[HSE06] trigonal Zr2SnPtS8 (P-3m1, No. 164), point defect Rh_Pt, 1 of 4 replaced: theoretical largest energy gap near the Fermi level = 0.843 eV, theoretical HOMO-LUMO energy gap ΔE_HL = 0.000 eV
[HSE06] In7PAs4Sb2 (P1), neutral P-on-As antisite (site 4 of 4), 28-atom cell: theoretical HOMO-LUMO energy gap ΔE_HL = 0.108 eV